Simulation summary

Task: estimate the LAK result for 2H-silicon carbide (P6_3mc) (biaxially strained by +0.75% in the (0001) plane).
Answer: strain-induced change in total energy 2.187 meV per atom and average in-plane normal stress (+ tensile, − compressive) 4.558 GPa

Task: estimate the GGA-PBE result for MgZnO2 (P3m1) (under uniaxial strain of +3.6% in the [0001] direction).
Answer: strain-induced change in total energy 6.201 meV per atom and tension-positive uniaxial stress 4.913 GPa

Q: What does GGA-PBE give for RuPtGeSi (P2_1) (biaxially strained by -1.5% in the (010) plane)?
A: The strain-induced change in total energy is 4.762 meV per atom and the average in-plane normal stress (+ tensile, − compressive) is -3.506 GPa.

Task: estimate the PET-OMat-S (machine-learned potential) result for MgZn2O3 (Cm) (+1% biaxial strain in the (001) plane).
Answer: strain-induced change in total energy 1.558 meV per atom and average in-plane normal stress (+ tensile, − compressive) 1.983 GPa

Task: estimate the PBE+D3 result for Sb2Se2Te (R3m) (biaxially strained by +2% in the (0001) plane).
Answer: strain-induced change in total energy 5.637 meV per atom and average in-plane normal stress (+ tensile, − compressive) 1.549 GPa

Q: What does PET-OMAD-S (machine-learned potential) give for Nb6As5P (C2) (+2% biaxial strain in the (001) plane)?
A: The strain-induced change in total energy is 13.71 meV per atom and the average in-plane normal stress (+ tensile, − compressive) is 6.281 GPa.

Task: estimate the PET-OMat-S (machine-learned potential) result for orthorhombic perovskite calcium hafnate (biaxially strained by +1% in the (100) plane).
Answer: strain-induced change in total energy 2.363 meV per atom and average in-plane normal stress (+ tensile, − compressive) 2.849 GPa

Task: estimate the DFT-LDA result for 2H-tungsten diselenide (under uniaxial strain of +1% in the [11-20] direction).
Answer: strain-induced change in total energy 1.218 meV per atom and tension-positive uniaxial stress 1.965 GPa

Task: estimate the GGA-PBEsol result for Ba3SrMo4O16 (P1) ((010)-plane biaxial strain: +1.5%, cell clamped out of plane).
Answer: strain-induced change in total energy 3.255 meV per atom and average in-plane normal stress (+ tensile, − compressive) 2.105 GPa

Task: estimate the MACE-MPA-0 (machine-learned potential) result for FeCoB2 (I-4m2) (biaxially strained by -1.5% in the (001) plane).
Answer: strain-induced change in total energy 4.751 meV per atom and average in-plane normal stress (+ tensile, − compressive) -6.625 GPa

Q: What does GGA-PBEsol give for CoNi2Si6 (P-3m1) (under uniaxial strain of -1.2% in the [0001] direction) (remark: doubtful)?
A: The strain-induced change in total energy is 1.805 meV per atom.

Task: estimate the PET-OMAD-S (machine-learned potential) result for a nanosheet of TiPtSe2Te2 (uniaxial strain of +1% parallel to the shortest primitive vector).
Answer: strain-induced change in total energy 0.521 meV per atom and 2D uniaxial stress σ (positive in tension) 0.456 N/m

Q: What does GGA-PBEsol give for Li2Zn3Te4 (P-43m) (biaxially strained by -1.6% in the (111) plane)?
A: The strain-induced change in total energy is 3.188 meV per atom and the average in-plane normal stress (+ tensile, − compressive) is -1.216 GPa.

Q: What does PET-OMAD-S (machine-learned potential) give for Nb5C2N3 (R-3m) (biaxially strained by +1% in the (10-10) plane)?
A: The strain-induced change in total energy is 2.848 meV per atom and the average in-plane normal stress (+ tensile, − compressive) is 4.255 GPa.

Q: What does PET-OMat-S (machine-learned potential) give for TiTaNb4N6 (P3m1) (+6.75% shear deformation between [0001] and [1-100])?
A: The strain-induced change in total energy is 28.57 meV per atom and the σ_shear is 12.59 GPa.

Task: estimate the GGA-PBEsol result for AlB3N3P (Cm) (biaxially strained by +1% in the (001) plane).
Answer: strain-induced change in total energy 2.144 meV per atom and average in-plane normal stress (+ tensile, − compressive) 3.626 GPa

Task: estimate the SevenNet-l3i5 (machine-learned potential) result for ScLaBiFeO6 (R3) (-1.5% uniaxial strain along [0001]) (remark: not the ground state).
Answer: strain-induced change in total energy 0.958 meV per atom and tension-positive uniaxial stress -1.563 GPa

Task: estimate the GFN1-xTB (tight binding) result for Bi2Te2Se (R-3m) (biaxially strained by -1% in the (0001) plane).
Answer: strain-induced change in total energy 0.907 meV per atom and average in-plane normal stress (+ tensile, − compressive) -0.510 GPa

Q: What does GFN1-xTB (tight binding) give for hexagonal close-packed ruthenium metal (biaxially strained by -1.2% in the (11-20) plane)?
A: The strain-induced change in total energy is 6.421 meV per atom and the average in-plane normal stress (+ tensile, − compressive) is -6.307 GPa.

Q: What does PET-OMAD-S (machine-learned potential) give for Sn7Si (P3m1) (+1.5% biaxial strain in the (10-10) plane)?
A: The strain-induced change in total energy is 3.590 meV per atom and the average in-plane normal stress (+ tensile, − compressive) is 1.145 GPa.

Q: What does SevenNet-l3i5 (machine-learned potential) give for NbRu3O8 (Cmmm) (biaxially strained by +2% in the (100) plane)?
A: The strain-induced change in total energy is 12.28 meV per atom and the average in-plane normal stress (+ tensile, − compressive) is 8.149 GPa.

Q: What does GFN1-xTB (tight binding) give for β-V2N (P-31m) (+0.5% uniaxial strain along [11-20])?
A: The strain-induced change in total energy is 0.213 meV per atom and the tension-positive uniaxial stress is 0.841 GPa.

Q: What does PET-OMAD-S (machine-learned potential) give for SnSi2Ge3 (P3m1) (biaxially strained by +3% in the (0001) plane)?
A: The strain-induced change in total energy is 16.45 meV per atom and the average in-plane normal stress (+ tensile, − compressive) is 3.600 GPa.

Task: estimate the PET-OMAD-S+D3(BJ) (machine-learned potential) result for β-silicon nitride (biaxially strained by +2% in the (11-20) plane).
Answer: strain-induced change in total energy 11.30 meV per atom and average in-plane normal stress (+ tensile, − compressive) 8.582 GPa